InGaZnO4 in the amorphous state, Ga atom (bonded to 4 O at 1.83 to 1.90 Å), defect-free quenched configuration #2; HSE06 on r²SCAN geometries (remark: such values missed their lab check; a learned potential made the glass); C_Q(⁷¹Ga): -17.3 MHz